r2SCAN meta-GGA predicts that a Zn atom (bonded to 3 O; 2.83 Å from the defect) at an O vacancy (charge +2; the missing O was bonded to 1 In and 2 Zn; nearest metals In at 2.3 Å, Zn at 2.5 Å, Zn at 2.8 Å, Ga at 3.2 Å and Ga at 3.4 Å) in a-InGaZnO4 at a low density of 4.75 g/cm³ (remark: such values missed their lab check; a learned potential made the glass; the sign means little, as η is near 1) has a ⁶⁷Zn quadrupole coupling constant (C_Q) of 44.9 MHz and a quadrupole asymmetry parameter η of 0.93.